Computed values

[r2SCAN+rVV10] GeCu2O4 (C2/c), Ti substituting for Ge, 1 in 4: calculated largest eigenvalue gap in the neighborhood of the Fermi level = 0.991 eV, calculated highest occupied to lowest unoccupied eigenvalue gap = 0.991 eV